DFT results

Crystal & System & Functional & Remark & Segregation energy from its most stable site in bulk Cu (negative if bound) [eV] \\
\hline
Mn diffusion along the Σ17 (410)[001] symmetric tilt grain boundary in fcc Cu & - & r2SCAN & this method missed its lab check & -0.58 \\
Zr diffusing along the Cu(111)/TiN(111) CSL interface (N termination) & periodic interface cell with 4:3 surface cells, 30° between the lattices, TiN strain -2.4% × -2.4% & PBEsol & the same calculation in r2SCAN missed its lab check; an idealized interface; may depend on the cell's width & -2.77 \\